Computed values

* aqueous [Mn(SO4)(OH)(H2O)4]⁻ ion, distorted octahedral, sextet, ligand bound by 1 sulfuryl O; ligand, in any protonation state: sulfate: B3LYP-D4/C-PCM with no outer waters length of the O–H bond to the most positive H atom 0.971 angstrom, zero-point vibrational energy (ZPVE) 330.9 kJ mol⁻¹, Mn coordination number 6
* aqueous species Pt(HSO4)(H2O)3⁺, square planar, singlet, ligand bound by 1 sulfuryl O, protonated at sulfuryl O; ligand, in any protonation state: sulfate: B3LYP-D4/C-PCM with no outer waters length of the O–H bond to the most positive H atom 0.976 angstrom, zero-point vibrational energy (ZPVE) 279.7 kJ mol⁻¹, Pt coordination number 4
* aqueous [Ti(H2PO4)2(OH)3(H2O)]⁻ ion, octahedral, singlet, ligand bound by 2 phosphoryl O, protonated at phosphoryl O ×4; ligand, in any protonation state: phosphate: B3LYP-D4/C-PCM with no outer waters length of the O–H bond to the most positive H atom 0.972 angstrom, zero-point vibrational energy (ZPVE) 368.1 kJ mol⁻¹, Ti coordination number 6
* aqueous [Ta(C4H3O5)(OH)3]⁻, distorted octahedral, singlet, ligand bound by 1 alcohol O and 2 carboxyl O; ligand, in any protonation state: L-malate: B3LYP-D4/C-PCM with no outer waters length of the O–H bond to the most positive H atom 0.969 angstrom, zero-point vibrational energy (ZPVE) 298.8 kJ mol⁻¹, Ta coordination number 6
* aqueous [Y(C6H4O2)(OH)(H2O)5], dodecahedral, singlet, ligand bound by 2 phenolic O; ligand, in any protonation state: catecholate: B3LYP-D4/C-PCM with no outer waters length of the O–H bond to the most positive H atom 0.970 angstrom, zero-point vibrational energy (ZPVE) 569.5 kJ mol⁻¹, Y coordination number 8